First-principles data

With RPBE//rev-vdW-DF2, we obtain for an adlayer of tmm on Ru(10-15) (1.35 nm² cell, tmm: trimethylenemethane) a mean formation energy per adsorbate (0.7 per nm², against CH4(g) and H2(g)) of 3.45 eV, a mean formation energy per adsorbate (1.5 per nm², against CH4(g) and H2(g)) of 3.49 eV, a mean formation energy per adsorbate (3.0 per nm², against CH4(g) and H2(g)) of 3.84 eV and a mean formation energy per adsorbate (3.7 per nm², against CH4(g) and H2(g)) of 4.42 eV. With r2SCAN+rVV10//rev-vdW-DF2, we obtain for Si-terminated TaSi$_{2}$(10$\bar{1}$2) with an adlayer of Br atoms (1.53 nm² cell) (remark: not checked against measurements; the surface itself rearranges) a mean formation energy per adsorbate (7.9 per nm², against Br2(g)) of -1.85 eV and a mean formation energy per adsorbate (9.2 per nm², against Br2(g)) of -1.68 eV. With optB88-vdW//rev-vdW-DF2, we obtain for an atomic F adlayer on N-terminated ε-TaN(10$\bar{1}$1) (1.12 nm² cell) (remark: not checked against measurements; the surface itself rearranges; at best metastable in rev-vdW-DF2; may be far too high, as forms that rebuild the surface were set aside) a mean formation energy per adsorbate (19.7 per nm², against F2(g)) of -3.40 eV. Calculations on NH/Mo(321) (1.11 nm² cell) with optB88-vdW//rev-vdW-DF2 (remark: the surface itself rearranges; a forced packing, past saturation) yield a mean formation energy per adsorbate (21.6 per nm², against NH3(g) and H2(g)) of -0.01 eV. With RPBE//rev-vdW-DF2, we obtain for NH/PtSi(011), Si-terminated (axes b < a < c) (1.58 nm² cell) (remark: not checked against measurements; the surface itself rearranges; may be far too high, as forms that rebuild the surface were set aside) a mean formation energy per adsorbate (10.1 per nm², against NH3(g) and H2(g)) of 0.67 eV and a mean formation energy per adsorbate (13.3 per nm², against NH3(g) and H2(g)) of 0.93 eV. With optB88-vdW//rev-vdW-DF2, we obtain for oxygen adatom layer on the silicon-terminated (111) surface of TiSi$_{2}$ in the C54 structure (1.36 nm² cell) (remark: not checked against measurements; the surface itself rearranges; lies above a mixture of thinner and denser layers in rev-vdW-DF2; may be far too high, as forms that rebuild the surface were set aside) a mean formation energy per adsorbate (15.4 per nm², against O2(g)) of -3.94 eV. With r2SCAN+rVV10//rev-vdW-DF2, we obtain for CH$_{3}$O adsorbed on Ru/Si-terminated CsCl-type RuSi(110) (0.97 nm² cell) (remark: not checked against measurements) a mean formation energy per adsorbate (1.0 per nm², against CH4(g), H2O(g) and H2(g)) of 0.73 eV, a mean formation energy per adsorbate (2.1 per nm², against CH4(g), H2O(g) and H2(g)) of 0.62 eV, a mean formation energy per adsorbate (4.1 per nm², against CH4(g), H2O(g) and H2(g)) of 0.65 eV, a mean formation energy per adsorbate (5.1 per nm², against CH4(g), H2O(g) and H2(g)) of 0.66 eV, a mean formation energy per adsorbate (6.2 per nm², against CH4(g), H2O(g) and H2(g)) of 0.66 eV and a mean formation energy per adsorbate (8.2 per nm², against CH4(g), H2O(g) and H2(g)) of 0.73 eV. With rev-vdW-DF2, we obtain for B adlayer on the Ir(211) surface (1.09 nm² cell) (remark: the surface itself rearranges; lies above a mixture of thinner and denser layers in rev-vdW-DF2) a mean formation energy per adsorbate (14.6 per nm², against BH3(g) and H2(g)) of -1.39 eV, a mean formation energy per adsorbate (16.4 per nm², against BH3(g) and H2(g)) of -1.37 eV and a mean formation energy per adsorbate (21.9 per nm², against BH3(g) and H2(g)) of -1.26 eV.